Calculated properties

r2SCAN+rVV10 run on antiparallel bilayer of H-MoTe2 in AbA BaB stacking, stacking listed bottom to top, anions in uppercase (remark: not checked against measurements) finished: absolute K-point VBM position (referenced to the vacuum above) = -5.038 eV, fraction of the VBM state localized on layer 1 from the bottom = 50 %, fraction of the VBM state localized on layer 2 from the bottom = 50 %, vacuum-aligned CBM at fractional position 0.60 along Γ→K (top-side vacuum reference) = -3.897 eV, fraction of the CBM probability density in layer 1 from the bottom = 50 %, fraction of the CBM probability density in layer 2 from the bottom = 50 %
scalar-relativistic r2SCAN run on isolated neutral Ne–Ba atom pair, lowest state found, referenced to the free atoms (remark: not checked against measurements) finished: interatomic potential energy U(r) at r = 0.6 Å = 622.0 eV, interatomic potential energy U(r) at r = 0.7 Å = 384.8 eV, interatomic potential energy U(r) at r = 0.8 Å = 236.0 eV, interatomic potential energy U(r) at r = 0.9 Å = 145.9 eV, interatomic potential energy U(r) at r = 1 Å = 92.55 eV, interatomic potential energy U(r) at r = 1.1 Å = 60.80 eV
DD-r2SCAN run on beta-Si₃N₄, Re(Si) defect, net spin moment: 1 μB for charge 0, 0 μB for charge -1 (remark: such values missed their lab check) finished: vertical emission energy for radiative electron capture at charge state 0 = 2.19 eV, vertical optical ionization energy, electron to the conduction band, initial charge state -1 = 3.58 eV, vertical emission energy for radiative capture of a hole by the defect in charge state -1 = 3.37 eV, vertical absorption energy for exciting a valence band electron to the defect at charge 0 = 4.76 eV
DLPNO-CCSD(T)/CBS//B3LYP-D4 plus ωB97M-V/SMD solvation run on solution-phase reaction HCl + Si(OH)₃(OSiH₃) → SiH₃(OH) + SiCl(OH)₃ (solvent: water), purely implicit solvation in pure water, undissociated molecules at 1 M (remark: checked against only a few measurements) finished: Gibbs free energy change for the reaction at 25 °C = 17.4 kJ mol⁻¹
DFT (r2SCAN) run on amorphous Ga₂O₃, O atom (bonded to 3 Ga; 3.11 Å from the defect) at an O vacancy (charge 0; the missing O was bonded to 3 Ga; nearest metals Ga at 1.1 Å, Ga at 1.7 Å, Ga at 2.6 Å, Ga at 3.1 Å and Ga at 3.5 Å) (remark: not checked against measurements; a learned potential made the glass; with the core hole its sign may differ) finished: O 1s binding energy shift in the initial-state approximation, relative to the O mean in the pristine film = 0.20 eV, initial-state ΔBE(O 1s) vs. the same atom without the defect = 0.07 eV
r2SCAN+rVV10 run on free-standing slab model of the anatase (I41/amd) TiO₂ (100) surface containing 3 cation layers, unpassivated (remark: not checked against measurements; it may have no barrier to the lower form; only metastable; the k-mesh can miss a band edge) finished: two-surface average ionization energy (IE) = 7.26 eV, mean electron affinity of the two faces = 4.54 eV, calculated band gap Eg (counting any surface states) = 2.71 eV
rev-vdW-DF2 run on Al/Ni-terminated NiAl(110) with adsorbed CHCHCHC finished: net adsorbate charge (Bader partitioning of the electron density) = -1.97 e, work function change upon adsorption at one adsorbate per 0.94 nm² = -0.44 eV, top harmonic vibrational frequency of the adsorbed species = 3039 cm^-1
r2SCAN+rVV10 run on otherwise H-terminated Si(110), reaction Ge2H6(g) → Ge2H5* + H* (dissociative adsorption) at two top atoms that surface each other across a trough (bare Si and bare Si), surface supercell of 1.25 nm² finished: d(Ge–Si) at the TS (bond formed) = 3.43 Å, d(H–Si) at the TS (bond formed) = 1.68 Å, TS bond length of the Ge–H bond that is cleaved = 1.71 Å, lower bound on the size of the imaginary frequency along the reaction coordinate at the TS = 60 cm^-1
B3LYP-D4/C-PCM run on third intermediate in the aqueous cleavage of the Si-N bond of Si(NHSiH3)3-NH2 (a cluster model of silicon nitride) by water (helped by H3PO4), 3 further explicit waters, etchant at 1 mol/L, associative path; at this point: adduct finished: Si-N bond distance (bond to the leaving group) = 1.973 Å
DFT (LDA) run on Sr-deficient perovskite SrTiO₃ with 1 Sr-site vacancy and 1 Sr-site Ti per 8 f.u., lowest-energy configuration found, zero stress, space group Pm, pseudocubic axes a ≤ b ≤ c, single-domain response at 0 K and constant strain (remark: the same calculation in r2SCAN+rVV10 missed its lab check; functionals give different space groups; the cell is polar, so this may be a frozen ferroelectric's response; omits the quantum motion that keeps real SrTiO3 non-polar) finished: minimum eigenvalue of the total (electronic + ionic) dielectric tensor = 28.8, middle principal value of the diagonalised static permittivity tensor = 57.5, largest eigenvalue of the static dielectric tensor = 156
r2SCAN molecular dynamics run on adsorbate-free W(100), one impact of a neutral 15 eV He atom, projectile launched perpendicular to the surface, aimed to miss one top-layer tungsten atom by 1.18 Å and another by 1.79 Å, 0 K target, depths taken from the highest host atom, negative above it (remark: one trajectory, not a mean) finished: substrate kinetic energy Ek at 13.7 fs = 0.18 eV, substrate kinetic energy Ek at 17.1 fs = 0.34 eV, substrate kinetic energy Ek at 27.6 fs = 0.99 eV, substrate kinetic energy Ek at 36.9 fs = 0.99 eV, substrate kinetic energy Ek at 42.3 fs = 0.90 eV, substrate kinetic energy Ek at 49.9 fs = 0.71 eV
harmonic transition-state theory on r2SCAN+rVV10//rev-vdW-DF2 run on reaction CH₂CHC(O)CHCHCCH* + O* → CHCHC(O)CHCHCCH* + OH* on the Mo(110) surface (remark: the same calculation in rev-vdW-DF2 missed its lab check on barriers) finished: log10 of the site-normalized forward rate constant in s⁻¹ at unit coverages, 200 °C = -2.2, log10 of the site-normalized forward rate constant in s⁻¹ at unit coverages, 300 °C = 0.4, log10 of the site-normalized forward rate constant in s⁻¹ at unit coverages, 400 °C = 2.3, log10 of the backward rate constant in site⁻¹ s⁻¹ at 300 °C and unit coverages = 5.0
B2GP-PLYP-D3(BJ)//ωB97X-D3(BJ) run on gas-phase dissociative ionization e⁻ + Mo(C4H6)(CO)2 → Mo(CO)2⁺ + 1,3-C4H6 + 2 e⁻, ligand: butadiene (remark: not checked against measurements) finished: 0 K thermochemical limit for the reaction = 10.38 eV
DFT (r2SCAN) run on Zn-site-doped ZnO (P63mc, [Ta]/([Ta]+[Zn]) = 2.78%, N_Ta = 1.2×10²¹ cm⁻³), neutral dopant in a 3m configuration, repeated periodically, cell clamped at the dopant-free r2SCAN lattice, SO coupling ignored (remark: not checked against measurements; its carriers are neither clearly free nor bound; the conduction band edge is ill-defined) finished: energy of the lowest split conduction-band-edge level in the doped crystal relative to the undoped edge = -0.508 eV, spectral weight (split conduction band edge, lowest level) = 56 %, energy shift on doping of the second-lowest component of the split conduction band minimum = 0.910 eV, unfolding weight of the second CBM sublevel in order of increasing energy = 37 %
PBEsol on HSE06 geometries run on zinc blende Si₀.₅Ge₀.₅, P(Ge)–Vac(Si) pair, an ordered alloy, charge -1, spin 1, about C3v symmetry, nucleus: Si with 4 Ge at 2.40 to 2.41 Å, 6.23 Å from the atom with the most spin, mean of 6 alike (remark: the ground state is unsure) finished: net spin within the atom's Voronoi cell = 0.018 electrons
harmonic transition-state theory on optB88-vdW//rev-vdW-DF2 run on SiHI₃(a) → SiI₃(a) + H(a) on the Si-terminated (112) face of the tetragonal polymorph of WSi₂ (remark: the same calculation in rev-vdW-DF2 missed its lab check on barriers; further bonds break past the saddle) finished: log10 of the backward rate constant in site⁻¹ s⁻¹ at 300 °C and unit coverages = -1.1, log10 γ at 300 °C, γ = reaction probability per gas-surface collision = 0.0
PBEsol + Boltzmann transport with a constant relaxation time run on rock salt LuS, r2SCAN-relaxed structure (remark: the same calculation in r2SCAN missed its lab check on Hall coefficients for a constant mean free path) finished: ordinary Hall coefficient for ωcτ ≪ 1 at 295 K (RH < 0 for electrons) = -1.90 ×10⁻¹⁰ m³/C
r2SCAN+rVV10 run on clean NiSi(010) with adsorbed TiF₄, face indexed in Pnma with b the shortest axis, molecularly adsorbed at 0.89 per nm² (remark: not checked against measurements; partly dissociated, with a bond stretched by over 18%; the thin slab distorts; the surface is metastable, as it has a lower form) finished: adsorbate binding energy Eb (more negative = stronger binding) = -1.80 eV
ωB97M-V//ωB97X-D3(BJ) run on gas-phase dissociative ionization e⁻ + HfCp2Cl → HfCp2 + Cl⁺ + 2 e⁻ (remark: not checked against measurements; a ground state's spin is unsure) finished: 0 K thermochemical limit for the reaction = 18.50 eV
ωB97M-V/SMD//B3LYP-D4 run on oxidation of the Si-Si bond in the silicon cluster model SiH₂(OH)-Si(SiH₃)₃ by H₂O₂ in aqueous solution, 1 M etchant, +3 explicit H2O, multi-step oxidation (remark: this method missed its lab check) finished: G(reactant complex) − G(separated reactants) at 25 °C = 22.4 kJ mol⁻¹, free energy of TS1 (Si–O formation with H transfer) relative to the isolated reactants at 25 °C = 74.2 kJ mol⁻¹, ΔG(separated reactants → adduct Int2) at 25 °C = 35.6 kJ mol⁻¹, Gibbs energy of the third transition state relative to the separated reactants (Si-O forms, Si-Si breaks, O-O breaks and H transfer, 25 °C) = 86.0 kJ/mol, relative Gibbs energy of the post-reaction complex (25 °C, separated reactants as zero) = -480.9 kJ mol⁻¹
ωB97M-V//ωB97X-D3(BJ) run on gaseous pyridazine finished: change in cation energy upon geometry optimization from the neutral structure = -0.60 eV
PBEsol on HSE06 geometries run on GaN, B(Ga)–B(Ga) pair, charge +1, spin 1/2, about C1 symmetry, nucleus: N with 1 B at 1.64 Å and 3 Ga at 1.99 to 2.01 Å, 2.49 Å from the atom with the most spin finished: ¹⁴N isotropic hyperfine coupling constant = 14.7 MHz, ¹⁴N anisotropic hyperfine constant b (A∥ = a + 2b) = 5.12 MHz, ¹⁴N quadrupole coupling constant e²qQ/h = 0.93 MHz, net spin within the atom's Voronoi cell = 0.100 electrons
ωB97M-V/SMD//B3LYP-D4 with no outer waters run on conversion of [MoO₂(OH)₂(H₂O)] to [MoO₂(C₃H₅O₃)(OH)(H₂O)] in water with uptake of C₃H₆O₃ and release of H₂O, ligand, in any protonation state: L-lactate (remark: not checked against measurements, and ωB97M-V/SMD's mean absolute error on binding constants is 8.1 log units) finished: log10 equilibrium constant (25 °C) = 1.4, standard Gibbs free energy of reaction at 25 °C = -8.0 kJ mol⁻¹
B2GP-PLYP-D3(BJ)//ωB97X-D3(BJ) run on dissociative ionization of gaseous CF₃CH₂CF₃ into CF₃CH₂CF₂ + F⁺ + 2 e⁻ by electron impact, parent molecule: 1,1,1,3,3,3-hexafluoropropane (remark: this method's mean absolute error is over its lab check's limit) finished: 0 K thermochemical limit for the reaction = 22.62 eV